Calculated properties

Crystal  Symmetry  Theory  Remark  Result
Bi2OS2  P4/nmm  r2SCAN+rVV10  -  hole effective mass in the heaviest direction 15.72 m₀; VB1–VB2 splitting at the VBM 0.14 eV; minimum energy separation to the next conduction band for states near the CBM 0.00 eV; smallest separation ΔE_min to the next band for near-edge hole states 0.00 eV; average effective mass of the heavier carrier 0.25 m₀
PdCs2Cl6  Fm-3m  r2SCAN+rVV10  -  hole effective mass in the heaviest direction 2.60 m₀; VB1–VB2 splitting at the VBM 0.00 eV; minimum energy separation to the next conduction band for states near the CBM 0.57 eV; smallest separation ΔE_min to the next band for near-edge hole states 0.00 eV; average effective mass of the heavier carrier 2.60 m₀
CuBaSbSe3  P21/m  a calculation of effective masses (r2SCAN on HSE06's structure, without spin-orbit coupling)  or more  hole effective mass in the heaviest direction 50 m₀
BeCd2Si2O7  P-421m  r²SCAN  -  hole effective mass in the heaviest direction 12.66 m₀; VB1–VB2 splitting at the VBM 0.26 eV; minimum energy separation to the next conduction band for states near the CBM 2.80 eV; smallest separation ΔE_min to the next band for near-edge hole states 0.00 eV; splitting between the spin-up and spin-down conduction band minima 0.00 eV; abs(Ev↑ − Ev↓) 0.00 eV